| Compound | Space group | Functional | Remark | Mixing enthalpy with respect to R3̄m Ba₃V₂O₈ and R3̄m Sr₃V₂O₈ [meV atom⁻¹] |
|---|---|---|---|---|
| rhombohedral Ba₂SrV₂O₈ | R3̄m | r²SCAN | doubtful: the cell and its end members may not have kept one structure | 16.03 |